Simulation summary

Formula	Symmetry	Method	Colour parameter L*	a* (CIELAB colour)	b*	Chroma (C*$_{ab}$)
Zr$_3$Pd$_4$Zn$_2$	C2/m	r2SCAN	74	2	6	7